Simulation summary

r²SCAN predicts that the (01-12) face of HgIn in R-3m (terminated by HgIn over HgIn) has a WF of 4.03 eV. r²SCAN gives the (001) face of La5Si4 in P41212 (terminated by Si over La) a WF of 2.84 eV. r²SCAN predicts that the (101) face of EuAu2Si2 in I4/mmm (terminated by Au over Si) has a WF of 4.85 eV. r²SCAN gives the (100) face of AuGa in Pnma (terminated by Ga over 2 Au) a WF of 4.49 eV.